V10Mn (space group C2/m)
functional: GGA-PBEsol
elastic Debye temperature: 352.3 K

TiSnSi2O8 (space group Pmmm)
functional: MACE-MPA-0 (machine-learned potential)
elastic Debye temperature: 769.7 K

K2FeNiCl6 (space group C2)
functional: SevenNet-0 (machine-learned potential)
elastic Debye temperature: 121.4 K

Pt5PdCo5Ni (space group Cm)
functional: EAM (force field)
elastic Debye temperature: 292.8 K

Sc6Ag5Sn (space group Immm)
functional: GGA-PBEsol
elastic Debye temperature: 272.7 K

Ga3AlN3As (space group Pm)
functional: r²SCAN
elastic Debye temperature: 537.2 K

Hf2N2Se (space group P63/mmc)
functional: GGA-PBEsol
elastic Debye temperature: 368.5 K

MnRuIrGe (space group F-43m)
functional: GGA-PBEsol
elastic Debye temperature: 387.9 K

Sc3Mn2IrSn3 (space group Amm2)
functional: PET-OMat-S (machine-learned potential)
elastic Debye temperature: 294.6 K

TiTaCo2Al2Ni2 (space group Cm)
functional: EAM (force field)
remark: doubtful: it relaxed to a cell whose proportions differ from the given one's by over 8%
elastic Debye temperature: 293.8 K

Al2GeO5 (space group Cmcm)
functional: MACE-MPA-0+D3(BJ) (machine-learned potential)
elastic Debye temperature: 746.0 K

Y7Ni2Se2 (space group Imm2)
functional: PET-OMat-S (machine-learned potential)
elastic Debye temperature: 272.4 K

Cs4CuAg3O4 (space group Fmm2)
functional: r²SCAN
elastic Debye temperature: 151.5 K

AgAuIn4 (space group I422)
functional: PET-OMat-S (machine-learned potential)
elastic Debye temperature: 114.2 K

Ga3Al2N2P3 (space group Cm)
functional: GGA-PBEsol
elastic Debye temperature: 522.5 K

BaAg2AlSe4 (space group I222)
functional: GGA-PBEsol
elastic Debye temperature: 201.8 K

Li2PdZnO4 (space group P2/m)
functional: GGA-PBEsol
elastic Debye temperature: 487.3 K

LaNi2PN (space group Cmcm)
functional: MACE-MPA-0 (machine-learned potential)
elastic Debye temperature: 403.5 K

ordered GaP0.6Sb0.4 (space group Imm2)
functional: PET-OMat-S (machine-learned potential)
elastic Debye temperature: 325.5 K

Pb4GeSe5 (space group I4)
functional: GGA-PBEsol
elastic Debye temperature: 194.6 K

TiRhSi (space group Pnma)
functional: HSE
elastic Debye temperature: 533.0 K

VNi4Al (space group C2/m)
functional: r²SCAN
elastic Debye temperature: 481.7 K

Pd5Au3 (space group Cmmm)
functional: r²SCAN
elastic Debye temperature: 225.9 K

W2Ni3IrCo2 (space group Pm)
functional: r²SCAN
elastic Debye temperature: 413.4 K

MgSc2O (space group R3m)
functional: GGA-PBEsol
elastic Debye temperature: 344.3 K

Sc4PAsSb2 (space group Imma)
functional: PET-OMat-S (machine-learned potential)
elastic Debye temperature: 336.0 K

Mg3HgTe2Se2 (space group Cmm2)
functional: HSE
elastic Debye temperature: 193.7 K

VNiGa2 (space group P4/mmm)
functional: GGA-PBEsol
elastic Debye temperature: 409.4 K

Y2Pt6Si (space group C2/m)
functional: GGA-PBEsol
elastic Debye temperature: 267.0 K

BaCd (space group Pmma)
functional: r²SCAN
elastic Debye temperature: 154.8 K

PdPtSe4 (space group P2_1/c)
functional: GGA-PBEsol
elastic Debye temperature: 228.2 K

TaNbO5 (space group Cm)
functional: MACE-MPA-0 (machine-learned potential)
elastic Debye temperature: 302.4 K